Simulation summary

r2SCAN run on γ1-Cu₉Al₄, neutral V_Cu center (site 4 of 6), 52 atoms per supercell finished: mean outward shift of the defect site's first shell of neighbours = -0.064 Å, largest shift of a host atom = 0.241 Å
HSE06 run on SnGe₂N₄ (I-42d), neutral Sn_Ge center, 28 atoms per supercell finished: mean outward shift of the defect site's first shell of neighbours = 0.165 Å, largest shift of a host atom = 0.203 Å
HSE06 run on CdHg₂ZnTe₄ (P-4m2), neutral Hg_Zn center, 32 atoms per supercell finished: mean outward shift of the defect site's first shell of neighbours = 0.132 Å, largest shift of a host atom = 0.135 Å
r2SCAN run on LaAg₉Zn₃ (P-1), neutral V_Zn center (next to 10 Ag), 26 atoms per supercell finished: mean outward shift of the defect site's first shell of neighbours = -0.031 Å, largest shift of a host atom = 0.111 Å
HSE06 run on Rb₂ThSnS₄ (P2/m), neutral V_S center (next to 1 Sn and 2 Th), 32 atoms per supercell finished: mean outward shift of the defect site's first shell of neighbours = -0.165 Å, largest shift of a host atom = 0.787 Å
PBEsol run on BaIr₂B₂ (I4/mmm), neutral V_B center, 25 atoms per supercell finished: mean outward shift of the defect site's first shell of neighbours = 0.018 Å, largest shift of a host atom = 0.061 Å
r2SCAN run on CuFeCo₄Se₈ (I-4m2), neutral V_Se center (next to 3 Co and 1 Fe), 28 atoms per supercell (remark: not the ground state) finished: mean outward shift of the defect site's first shell of neighbours = 0.124 Å, largest shift of a host atom = 0.195 Å
r2SCAN run on ZrTi₂MoN₂ (P2/m), neutral Ti_Mo center, 24 atoms per supercell finished: mean outward shift of the defect site's first shell of neighbours = -0.017 Å, largest shift of a host atom = 0.067 Å